First-principles data

When the (010) face of manganese bismuth oxide (MnBiO4) (Cmmm, No. 65) (film 13.5 angstroms in thickness) is calculated with PBEsol, the calculated VBM–CBM gap is 0.0 eV.
We ran HSEsol on a neutral missing Si atom in lanthanum iridium cobalt silicide (LaIrCoSi2) (I-4m2, No. 119) (supercell of 25 atoms) and found that its DOS within ~0.4 eV of E_F is 0.369 states/eV per atom.
When the (11-20) face of Ag-Cu-Al compound AgCu3Al3 (R3m, No. 160) (film 4.1 angstroms in thickness) is calculated with HSE06 (remark: doubtful: the cells may differ in a second way, such as a distortion that only some of them made, so their differences needn't come from the stated change), the WF is 4.3 eV.
We ran SevenNet-l3i5 (machine-learned potential) on a neutral Mo interstitial in ZrMoN2 (P-6m2) (32-atom cell, from the pure elements) and found that its defect formation enthalpy ΔH_f is 2.2 eV.
When the Ti-W-Co compound Ti6WCo5 (Immm, No. 71) is calculated with MACE-MPA-0 (machine-learned potential), the atomic volume is 14 Å3/atom.
When A15 Mo3Ge is calculated with LAK, the DOS within ~0.4 eV of E_F is 0.469 states/eV per atom.
When neutral interstitial B in Sc4Sb3Te (Cmmm, No. 65) (32-atom supercell, elemental reference states) is calculated with r2SCAN+SOC (remark: doubtful: it includes the strain energy of another functional's geometry), the defect formation enthalpy ΔH_f is 2.6 eV.
We ran PBEsol on Pb2Mg2As2O8ClF (C2, No. 5) and found that its atomic volume is 14 Å3/atom.
When the (100) face of Ti-In-Bi compound Ti5In2Bi (I4/mmm, No. 139) (film 6.3 angstroms in thickness) is calculated with r2SCAN, the DOS within ~0.2 eV of E_F is 1.189 states/eV per atom.
We ran PBEsol on a neutral missing Al atom (site 2 of 6) in Ti-Ni-Ag-Al compound Ti4NiAgAl6 (Imm2, No. 44) (24-atom supercell, elemental reference states) and found that its defect formation enthalpy ΔH_f is 2.2 eV.
When a Cd atom occupying a Zn lattice site (site 2 of 2) in beryllium mercury zinc sulfide (BeHgZn2S4) (R3m, No. 160) (substitution level 1/8) is calculated with PBEsol, the ΔE_sub is 0.6 eV.
When the (110) face of CaY2Au2CuIn3 (Amm2, No. 38) (film 3.6 angstroms in thickness) is calculated with LDA (remark: doubtful: it includes the strain energy of another functional's geometry), the surface energy γ is 1.4 J/m².
When the (110) surface of Sc2NiAl (P4/mmm) (6.8 Å film) is calculated with LDA, the calculated VBM–CBM gap is 0.0 eV.
When V3PtS7Te (R3m, No. 160) is calculated with SevenNet-0 (machine-learned potential), the shear modulus (VRH average) is 16.10 GPa, the VRH Young's modulus is 42.76 GPa, the elastic stiffness constant C11 is 53.23 GPa, the elastic stiffness constant C12 is 28.45 GPa, the elastic stiffness constant C13 is 33.04 GPa and the elastic stiffness constant C33 is 90.41 GPa.
When a Cu atom occupying a Rh lattice site (site 2 of 3) in lanthanum scandium rhodium silicide (La2ScRh4Si3) (C222, No. 21) (substitution level 1/12) is calculated with PBEsol, the DOS within ~0.4 eV of E_F is 0.629 states/eV per atom.
We ran BEEF-vdW on a Sb atom occupying a Te lattice site in potassium sodium copper telluride (KNaCu2Te2) (P-3m1, No. 164) (substitution level 1/8) and found that its calculated HOMO-LUMO gap is 0.000 eV.
When the Ti-Ru-Ni-Al compound TiRu2NiAl2 (P4mm, No. 99) is calculated with HSE06, the DOS within ~0.4 eV of E_F is 0.261 states/eV per atom.
When a slab model of the (110) surface of Mg-Au-In compound MgAuIn (with a thickness of about 9 Å) is calculated with vdW-DF3-opt1, the WF is 4.3 eV.
We ran HSE06 on a neutral missing O atom (5-fold site) in CaH2O2-II (supercell of 40 atoms) and found that its calculated maximum bandgap in the neighbourhood of the Fermi energy is 5.523 eV and its calculated HOMO-LUMO gap is 5.523 eV.
When Ti substituting for Zr in MgZrPtAg (F-43m) (1 in 8) is calculated with r2SCAN+SOC, the DOS within ~0.4 eV of E_F is 0.603 states/eV per atom.
We ran PET-OMat-S (machine-learned potential) on a Cr atom occupying a vanadium lattice site in vanadium tungsten tantalum carbide (VWTaC3) (P3m1, No. 156) (substitution level 1/4) and found that its ΔE_sub is 1.3 eV.
We ran r2SCAN on a Rh atom occupying a Ti lattice site in tetragonal SrTiO3 (substitution level 1/8) and found that its largest atomic spin magnetic moment is 0.608 μ_B.
When In4AlP3As2 (Imm2, No. 44) is calculated with MACE-MPA-0 (machine-learned potential), the shear modulus (VRH average) is 27.89 GPa, the VRH Young's modulus is 73.42 GPa, the polycrystalline Poisson's ratio ν (Hill average) is 0.316, the Vickers hardness (empirical model) is 4.211 GPa, the longitudinal wave velocity of the polycrystalline aggregate is 4.757 km/s and the polycrystalline shear wave velocity is 2.466 km/s.
When the (11-20) face of copper aluminum selenide (CuAlSe2) (R3m, No. 160) (film 5.9 angstroms in thickness) is calculated with r2SCAN+rVV10, the surface energy γ is 0.5 J/m².
When the Co-Ru-Ni-Cu compound CoRu5Ni6Cu3 (P31m, No. 157) is calculated with PBEsol, the theoretical density is 10.45 g cm⁻³, the mean nearest-neighbour (NN) spacing is 2.498 Å, the lattice parameter a is 4.482 Å, the lattice constant c is 10.11 Å, the mean separation ⟨d⟩ between cobalt and its 12 closest neighbors is 2.551 Å and the mean separation ⟨d⟩ between ruthenium and its 12 closest neighbors is 2.563 Å.
We ran LDA on the (010) surface of In2AlNP2 (Imm2) (5.9 Å film) (remark: doubtful: it includes the strain energy of another functional's geometry) and found that its surface energy γ is 1.1 J/m².
When the (100) surface of WPd2 (Immm) (6.9 Å film) is calculated with r2SCAN, the mean nearest-neighbour (NN) spacing is 2.639 Å, the vertical distance between the film's topmost and bottommost nuclei is 5.414 Å and the minimum interatomic distance is 2.512 Å.
When nickel phosphide (Ni8P) (I4/mmm, No. 139) is calculated with HSE06, the calculated VBM–CBM gap is 0.0 eV.
We ran HSE06 on a W atom occupying a Hf lattice site (site 3 of 4) in hafnium tantalum niobium nitride (Hf4TaNb3N8) (Pm, No. 6) (substitution level 1/8) and found that its ΔE_sub is 3.2 eV.
When CoSiGe (P4/nmm, No. 129) is calculated with PBEsol+DMFT, the maximum long-time d-shell magnetic moment in the paramagnetic phase is 0.044 μ_B, the max. instantaneous d moment is 1.297 μ_B and the quasi-particle mass in units of the bare band mass is 1.140.
We ran HSE06 on substitutional Zr in Au (substitution level 1/27) (remark: doubtful) and found that its ΔE_sub is -1.4 eV.
We ran PET-OMat-S (machine-learned potential) on the Co-Pd-Ni compound Co4PdNi (P-6m2, No. 187) and found that its shear modulus (VRH average) is 87.04 GPa, its VRH Young's modulus is 224.4 GPa, its elastic stiffness constant C11 is 309.6 GPa, its elastic stiffness constant C12 is 128.6 GPa, its elastic stiffness constant C13 is 97.23 GPa and its elastic stiffness constant C33 is 331.5 GPa.